With HSE06, we obtain for Ru on Zn's site in wurtzite ZnO [P63mc] (charge +3, spin 1/2, about Cs symmetry, nucleus: Zn with 4 O at 1.96 to 2.08 Å, 3.42 Å from the atom with the most spin) a quadrupole coupling constant of ⁶⁷Zn of 14.7 MHz, an asymmetry parameter η of 0.18, a spin density integrated over the atom's Voronoi cell of 0.006 electrons, a net s-electron spin within the atom's projector augmented-wave sphere of 0.001 electrons, a p-projected spin magnetization within the atom's PAW sphere of 0.003 electrons and an atomic d spin population ρ<sub>d</sub> (PAW sphere) of 0.002 electrons.